First-principles data

Fe4IrAl5 in P4/mmm, (110) surface, 4.1 Å film
functional: HSE06
calculated E_gap: 0.00 eV

Cu₂InSe₂S in No. 9, (010) face, 11.7 Å slab
functional: HSE12s
calculated E_gap: 0.00 eV

SrTeSe in No. 9
functional: r2SCAN
calculated E_gap: 0.65 eV

Sc₂Ti₂Sn₂O in No. 139, (100) face, 10.3 Å slab
functional: PBEsol
calculated E_gap: 0.00 eV

MgZr₃N₄ in No. 139, (100) face, 11.3 Å slab
functional: r2SCAN+D3(BJ)
calculated E_gap: 0.00 eV

Zr₂Rh₂Au in No. 127, (100) face, 11.0 Å slab
functional: rev-vdW-DF2
calculated E_gap: 0.00 eV

GaAl₄AsSb₄ in No. 160
functional: r2SCAN
remark: doubtful: the gap is so narrow that the bands may be crossed or inverted
calculated E_gap: 0.06 eV

LuCuAl in P-62m, (10-10) surface, 6.0 Å film
functional: PBEsol
calculated E_gap: 0.00 eV

B1 table salt, (001) face, 5.6 Å slab
functional: r2SCAN
calculated E_gap: 5.99 eV
measured: bulk NaCl (Fm-3m): band gap = 9.0 eV (approximate value)

Zn₂SeTe in No. 122
functional: HSE06
calculated E_gap: 2.14 eV
measured: ZnSe0.5Te0.5 (alloy, F-43m): band gap = 2.12 eV

Fe5Pt4Ni in Pmmm, (110) surface, 4.3 Å film
functional: HSE06
calculated E_gap: 0.00 eV

CuInSn₂ in No. 123, (110) face, 11.3 Å slab
functional: HSE06
calculated E_gap: 0.00 eV

LaRhSi in No. 198
functional: LDA
calculated E_gap: 0.00 eV
measured: band gap = 0 eV (cubic, a metal, no gap)

Pd₂Sn₃ in No. 194, (0001) face, 13.0 Å slab
functional: r2SCAN
calculated E_gap: 0.00 eV

BaNi₃ in No. 166, (11-20) face, 10.2 Å slab
functional: HSE06
calculated E_gap: 0.00 eV

LaBiTe in No. 62
functional: HSE12s
calculated E_gap: 0.41 eV